Calculations on Tl2O [R-3m, #166] with HSE06 with spin-orbit coupling where it matters, averaged at 300 K yield a mean hole mass in HSE06 of 0.28 mₑ. Calculations on CdIn2SnP4 [P-42m, #111] (temperature: 300) with r2SCAN+rVV10 yield a lattice thermal conductivity along c at 300 K by the Boltzmann equation in r2SCAN of 26.98 W/(m K). Calculations on the (111) facet of Ba8Pb2Sn3Sb3O24 [Pm-3m, #221] with r2SCAN yield a surface energy of 1.0 J/m². Calculations on Mg3Al3B10O [R3m, #160] (spin-orbit: if heavy) with r2SCAN yield a resistivity at 300 K of a square wire 8 nm wide in r2SCAN, with any correction for spin-orbit coupling of 7.7 μΩ cm.